Simulation summary

* GaPOTeSe2 (space group P1): DFT-HSE06 bulk elastic modulus 20 GPa
* ordered Cs0.5K0.5LiTe (space group P-3m1): PET-OMAD-S+D3(BJ) (machine-learned potential) bulk elastic modulus 22 GPa
* BaCaN4 (space group C2): PET-OMat-S (machine-learned potential) bulk elastic modulus 51 GPa
* MgPb2S2Se (space group I4/mmm): PET-OMAD-S (machine-learned potential) bulk elastic modulus 52 GPa